Q: What does DFT (r2SCAN) give for charge-compensated La/Si co-doped polar orthorhombic Hf0.5Zr0.5O2 (Pca2_1) with La on 6.25% and Si on 3.12% of cation sites and vacancies on 1.56% of O sites (unstressed, disorder represented by a single Zr15Hf14La2SiO63 quasirandom cell) (remark: not checked against measurements)?
A: The Hill bulk modulus is 189 GPa and the Hill shear modulus is 89 GPa.

Task: estimate the hybrid DFT (HSE06) result for polar orthorhombic (Pca21) ZrO2 with Y on 18.8% of the cation sites and compensating vacancies on 4.69% of the O sites (stress-free, one quasi-random Zr26Y6O61 cell) (remark: not checked against measurements; the polar phase is strongly distorted; a more distorted form of the stress-free polar phase is lower).
Answer: Hill bulk modulus 189 GPa and Hill shear modulus 82 GPa

Q: What does r²SCAN+rVV10 give for Hf0.25Zr0.75O2 in the polar orthorhombic phase (space group Pca2_1, No. 29) with uncompensated V_O on 1.56% of O sites (unstressed, disorder represented by a single Zr24Hf8O63 quasirandom cell) (remark: not checked against measurements)?
A: The Hill bulk modulus is 212 GPa and the Hill shear modulus is 111 GPa.

Task: estimate the r²SCAN+rVV10 result for polar orthorhombic (Pca2_1) Hf0.5Zr0.5O2, La on 6.25% of cation sites, compensating O vacancies on 1.56% of O sites, uncompensated O vacancies on 1.56% of O sites (unstressed, disorder represented by a single Hf15Zr15La2O62 quasirandom cell) (remark: not checked against measurements; the gap is narrow, which makes responses unsure).
Answer: Hill bulk modulus 201 GPa and Hill shear modulus 102 GPa